a-SiO2 slab with 4.1 surface OH per nm², Mo(CO)6 adsorbed on a full inhibitor layer of methanesulfonic acid (bound by MeSO3H + OH* → CH3SO3* + H2O; 3.4 per nm²), 1.45 nm² cell by r2SCAN+rVV10 (remark: not checked against measurements; one patch of a glass that a learned potential made; the slab has a lower form) => adsorption energy for molecular (undissociated) adsorption, negative if favourable -0.63 eV